* wurtzite AlN (space group P63mc), Si on Al's site next to Ti on Al's site, in its lowest form at each charge: DD-r2SCAN (remark: not checked against measurements) lowest principal value of the force dipole tensor at defect charge q = +1, Fermi level at the top of the valence band (positive when it dilates the crystal) -1.2 eV, intermediate principal component of the defect elastic dipole in charge state +1, Fermi energy at the valence-band maximum, positive for a defect that expands the host 1.9 eV, maximum principal elastic dipole, charge +1, E_F − E_VBM = 0 (positive for expansion) 4.5 eV
* wurtzite GaN (space group P63mc), Si on Ga's site next to interstitial N, in its lowest form at each charge: r²SCAN (remark: not checked against measurements) lowest principal value of the force dipole tensor at defect charge q = 0 (positive when it dilates the crystal) 3.0 eV, intermediate eigenvalue of the elastic dipole tensor in charge state 0 (positive for lattice expansion) 6.9 eV, largest principal value of the elastic dipole tensor in charge state 0 (positive for lattice expansion) 15.3 eV